CoNiB (cobalt nickel boride) (Ima2), (001) plane strained biaxially by -1.5% by DFT-PBEsol → magnetic moment per atom 0.27 μB per atom
AlBN2 (P3m1) by DFT-r2SCAN (remark: doubtful: it includes the strain energy of another functional's geometry) → enthalpy of formation -1.07 eV atom⁻¹
K2InGaSe4 (potassium indium gallium selenide) (I-42m) by DFT (LDA) → enthalpy of formation -0.94 eV atom⁻¹
ordered Si0.5Ge0.5 (Cm) by HSE06@PBE → computed bandgap 1.04 eV; vs experiment: Si0.5Ge0.5 (alloy, amorphous): optical gap 1.45 eV (film, hydrogenated a-Si,Ge:H, about 50 at.% Ge, glow discharge, Tauc plot)